Ga$_{2}$MgN$_{4}$Si [#121] by HSE06 -> calculated E$_{gap}$ 4.2 eV
MgPt$_{2}$Ti [#123] by r2SCAN+rVV10 -> density ρ 12.55 g/cm^3, decomposition energy ΔE$_{d}$ (compound minus competing phases) -16 meV atom⁻¹, cohesive energy 5.67 eV per atom, DOS at the Fermi level 0.35 per eV per atom
Ag$_{5}$In$_{3}$Sr$_{2}$ [#72] by r²SCAN -> magnetic moment per atom 0.0 μB/atom
Ga$_{4}$InSb$_{5}$ [#160] by r2SCAN+rVV10 -> formation energy from the elements -0.2 eV per atom
Ni3PdSn4 [P21/m], (011) surface, no spin by r²SCAN -> surface energy γ 1.2 J m⁻²
(10$\bar{1}$7) HfLuN$_{2}$ surface [#166] by r²SCAN -> surface energy γ 2.0 J m⁻²
Zn3Al24O40 [Cm] by r²SCAN (remark: the magnetic order is undecided) -> magnetic moment per atom 0.0 μB/atom
GeIn$_{2}$N$_{4}$Zn [#7] by r²SCAN (remark: no self-trapped carrier was found) -> stabilisation energy of the self-trapped hole relative to the delocalised hole 0.00 eV
C$_{2}$MgN$_{2}$S$_{2}$ [#15] by HSE06 -> calculated lowest direct bandgap 4.53 eV, density ρ 1.79 g/cm^3, decomposition energy ΔE$_{d}$ (compound minus competing phases) 285 meV atom⁻¹
Ba$_{3}$Ho$_{4}$O$_{9}$ [#155] by HSE06 (remark: 4f levels left out) -> calculated lowest direct bandgap 4.77 eV
C$_{2}$Cr$_{3}$Ga [#194] by r²SCAN -> formation energy from the elements -0.1 eV per atom
Ti$_{2}$Zr [#191] by r²SCAN -> formation energy from the elements 0.0 eV per atom
HfN$_{4}$Sc$_{4}$ [#166] by r2SCAN+rVV10 -> formation energy from the elements -2.0 eV per atom
NaHf2N3 [Cmcm] by r²SCAN -> formation energy from the elements -1.6 eV per atom
Sc$_{2}$SeTe [#166] by r²SCAN -> shear elastic modulus 37 GPa, Young's modulus (Y) 95 GPa
Mn$_{2}$O$_{6}$Te [#136] by HSE06 -> calculated lowest direct bandgap 2.29 eV
cubic CaO$_{3}$Si perovskite [#221] by HSE06 -> magnetic moment per atom 0.0 μB/atom
HgMg$_{3}$Te$_{4}$ [#215], Te-site Sb by r2SCAN+rVV10, against HSE06's band edges -> deepest defect level measured from the nearest band edge 0.90 eV, acceptor ionization energy 0.90 eV, classical capture barrier 0.36 eV, acceptor PL peak energy 0.72 eV
Al$_{4}$Ba$_{6}$O$_{15}$Tb$_{2}$ [#13] by HSE06 (remark: 4f levels left out) -> calculated lowest direct bandgap 5.55 eV
GaLa$_{2}$Pt$_{3}$Si$_{4}$ [#115] by r²SCAN -> calculated E$_{gap}$ 0.0 eV
GaS$_{5}$Y$_{6}$ [#12] by r2SCAN+rVV10 -> formation energy from the elements -2.1 eV per atom
GaGeO$_{3}$ [#162] by G0W0 with spin-orbit coupling -> calculated E$_{gap}$ 4.7 eV
Ca$_{2}$O$_{6}$PtRh [#14] by r²SCAN -> atomic volume 11 Å^3/atom
CeMnNa$_{2}$O$_{4}$ [#10] by r2SCAN+U -> formation energy from the elements -2.5 eV per atom